Simulation summary

DFT (LDA) run on In4SbN3 in P-43m finished: energy of mixing from InSb and InN in the F-43m structure = 326.0 meV/atom